DFT results

| Crystal | System | Functional | Remark | Result |
|---|---|---|---|---|
| am-InGaZnO₄ | In atom (neighbours O at 2.02, 2.02, 2.10 and 2.21 Å; H at 2.12 Å; nearest metal Zn at 2.93 Å; 2.12 Å from the defect) at an O vacancy holding two H (charge +1; as two H on metals; the missing O was bonded to 2 In, 1 Ga and 1 Zn; nearest metals In at 2.1 Å, Zn at 2.2 Å, Ga at 2.3 Å, In at 2.7 Å and Zn at 3.1 Å) | HSE06 on r²SCAN geometries | a learned potential made the glass; the structure isn't a minimum in HSE06; this method's Ga and In couplings were 30 to 70% too small in two measured radicals; the isotropic part lacks core polarization; this form is never the stable one in HSE06 | isotropic ¹¹⁵In hyperfine coupling -171 MHz; principal ¹¹⁵In hyperfine value (smallest in size) -155 MHz; principal ¹¹⁵In hyperfine value (middle in size) -178 MHz; principal ¹¹⁵In hyperfine value (largest in size) -180 MHz |
| SiH4 adsorbed on amorphous SiO2 with 4.1 OH per nm² | coverage 0.69 per nm², intact | RPBE-D3//r²SCAN+rVV10 | the same calculation in r2SCAN+rVV10 missed its lab check; one small patch, and a learned potential made the glass; the surface is metastable, as it has a lower form | adsorption energy (negative if bound) -0.31 eV |
| amorphous HfO2 with 6.7 F per nm² | reaction Hf* + 4 F* + 2 SiI4(g) → Hf vacancy + HfF2I2(g) + 2 SiFI3(g) at a top Hf atom (originally bonded to 5 F and 1 O), 1.19 nm² cell | ωB97M-V//r²SCAN+rVV10 | r2SCAN+rVV10 missed its lab check on which materials etch; one patch of a glass that a learned potential made; the surface is metastable, as it has a lower form | overall reaction energy per atom removed 4.00 eV |
| isolated system of one neutral lithium atom and one neutral neon atom | lowest electronic state found, interaction energy divided by the bare nuclear Coulomb repulsion | scalar-relativistic r²SCAN | not checked against measurements | screening function (2 Å apart) 0.000830; screening function (2.2 Å apart) 0.000677; screening function (2.4 Å apart) 0.000564; screening function (2.6 Å apart) 0.000452; screening function (2.8 Å apart) 0.000335 |